NiZnSi (nickel zinc silicide) in P4/nmm was studied in DFT-r2SCAN, where its enthalpy of formation equals -0.2 eV per atom.
Within r2SCAN+rVV10, a (001)-oriented surface of CsKIn2Sb8 (cesium potassium indium antimonide) in C2 is found to have a surface energy per unit area of 0.3 J/m^2.
intermetallic Sr2Fe3Al9 in Cmcm was studied in DFT-r2SCAN, where its site magnetic moment (max.) equals 2.41 Bohr magnetons, its magnetic polarization J equals 0.00 T, its unsigned degree of spin polarisation at EF equals 0.00 % and its E(lowest non-FM order) − E(FM) equals -27 meV per magnetic atom.
Within DFT-r2SCAN, a (111)-oriented surface of Mg6In2N (magnesium indium nitride) in P4/mmm is found to have a surface energy per unit area of 0.8 J/m^2.